First-principles data

compound & symmetry & functional & remark & alloy formation enthalpy from the C2/m parent compounds SrCa$_{5}$O$_{6}$ and SrMg$_{5}$O$_{6}$ [meV per atom] \\
\hline
SrCa4MgO6 & C2/m & vdW-DF-cx & doubtful: it includes the strain energy of another functional's geometry & 27.39 \\